orthorhombic ordered Ta₀.₇₅Nb₀.₂₅S₂ (space group Imm2) by PET-OMat-S (machine-learned potential) (remark: doubtful: it includes the strain energy of another functional's geometry) → energy of mixing from TaS2 and NbS2 in the P63/mmc structure -1.006 meV/atom